Calculated properties

LAK predicts that InTe4V (#11) (FM) has a net moment of 0.24 μB/atom.
r2SCAN predicts that AsFeNaO4 (#148) has a net moment of 0.57 μB/atom.